Computed values

Q: What does ωB97X-D3(BJ) give for an intermediate of the gas-phase reaction MoH2Cp2 + Si(OCH3)(OSiH3)3 → MoH(OSi(OSiH3)3)Cp2 + CH4 (singlet, whose only reacting bonds are the old Mo-H and the new C-H; second reactant: a molecular model of a methoxy group; surface modeled: silica)?
A: The carbon–hydrogen distance for the bond that the reaction forms is 1.14 angstrom and the Mayer bond order (MBO) of the C–H bond created during the reaction is 0.75.